Crystal	Space group	System	Method	Remark	Result	expt.
BiScSb$_2$Se$_3$Te$_3$	Pm	-	GW (G0W0@PBE)	-	calculated electronic band gap 1.21 eV	-
(100) MoWB$_2$ surface	I-4m2	4.7 Å film	PBEsol	-	average distance from each atom to its closest neighbor 2.027 Å; film thickness t from the outermost nuclear positions 3.074 Å; shortest nearest-neighbor distance 1.782 Å	-
ZrHfN$_2$	P4/mmm	-	PBEsol	-	polycrystalline transverse sound velocity 3.968 km s⁻¹; θ$_D$ from the mean sound velocity 580.0 K	-
W$_3$NbS$_8$	Pmm2	As$_{\mathrm{S}}$ center (site 3 of 4), 1 in 16	LDA	doubtful	D(E) averaged from about 0.4 eV below to about 0.4 eV above E$_F$ 0.343 states/eV per atom	-
(010) SiO$_2$ surface	Cc	8.7 Å film	PBE+D3	doubtful: it includes the strain energy of another functional's geometry	surface energy 1.83 J m-2	SiO2 (amorphous): mean surface energy 0.259 J/m² (296 K, surface in air, HF solution calorimetry)
CdZn4S3Te2	R3m	-	HSE06	-	calculated electronic band gap 1.25 eV	-
AlRu$_2$Nb	P4/mmm	V$_{\mathrm{Al}}^{0}$ center, 32-atom cell	LDA	-	D(E) averaged from about 0.4 eV below to about 0.4 eV above E$_F$ 0.335 states/eV per atom	-
HfNbCN	P3m1	(11-20) surface, 4.6 Å film	PBEsol	-	surface energy 3.35 J m-2	-
SnAg$_3$	-	thin (100)-oriented layer, about 7 Å thick, with Cu for the outermost Ag	PBEsol	doubtful	D(E) averaged from about 0.2 eV below to about 0.2 eV above E$_F$ 0.390 states/eV per atom	-
Al$_3$InO$_6$	R3	V$_{\mathrm{In}}^{0}$ center, 40-atom cell	HSEsol	-	calculated widest gap in the density of states around E$_F$ 3.542 eV; calculated highest occupied to lowest unoccupied eigenvalue gap 0.796 eV; net spin magnetic moment per cell 3 μB; largest on-site spin moment 0.626 μB	-
WRuIr2O8	Cmmm	neutral W-on-Ir antisite, 24-atom cell	LAK	-	D(E) averaged from about 0.4 eV below to about 0.4 eV above E$_F$ 0.263 states/eV per atom	-
(11-20) PdRuSi$_4$ surface	R-3m	4.0 Å film	PET-OMat-S (machine-learned potential)	-	surface energy 1.07 J m-2	-